B substituting for Zn at the 180° domain wall on (21-30) in wurtzite ZnO (an IDB* with a kink every 2½ cells, whose step moves those kinks, charge +1, one defect per 89 Å² of wall) was studied in r²SCAN+rVV10 (remark: not checked against measurements), where its energy barrier for moving the defect-free domain wall over the same wall area equals 0.491 eV.
Si in place of Hf at the 180° domain wall on (010) in polar orthorhombic (Pca21) HfO2 (with the tetragonal pattern reversed and the polar layers in register, which is locally Pbca, at -2% biaxial strain across the polar axis, charge 0, defect at (0, 0, 0) of the non-polar parent's cell, one defect per 52 Å² of wall, wall moving with oxygen crossing the cation plane) was studied in r²SCAN+rVV10 (remark: not checked against measurements), where its energy barrier for moving the defect-free domain wall over the same wall area equals 0.739 eV.
Within r²SCAN+rVV10, the O vacancy paired with Al replacing Hf at a head-to-tail 90° domain wall parallel to (011) in the ferroelectric o-phase (Pca21) of HfO2 (a twin that exchanges b and c, by the operation (a,c,b), charge +1, defect at (0.5, 0, 0.5) and (0.25, -0.25, 0.75) of the non-polar parent's cell, 3-fold O site, one defect per 74 Å² of wall, wall moving with oxygen staying in its cation tetrahedron) (remark: not checked against measurements) is found to have an energy barrier for moving the defect-free domain wall over the same wall area of 0.069 eV.
Ti_Al substitutional defect at the 180° DW on (10-10) in wz-AlN (zigzag IDB*, defect charge +1 e, 1 defect/185 Å² of domain wall, wall constrained to stay flat while moving) was studied in LDA on r²SCAN+rVV10 geometries (remark: not checked against measurements), where its energy barrier for moving the defect-free domain wall over the same wall area equals 5.791 eV.